DFT results

* InGa5Sc2N8 (indium gallium scandium nitride) (P-42m, no. 111), neutral native N interstitial (N_i), 32-atom cell: DFT (PBEsol) net spin moment of the cell 1 μB, largest spin moment on one atom 0.189 μB
* w-BN, (10-10) surface plane, 6.6 Å film: DFT (PBEsol) surface energy 0.38 J/m²
* intermetallic PtCu4 (Immm, no. 71), (001) surface plane, 6.6 Å film: DFT-LDA work function 4.46 eV
* NiPtGeSi (P2_1/m, no. 11), (010) surface plane, 5.3 Å film: DFT (PBEsol) surface energy 1.67 J/m²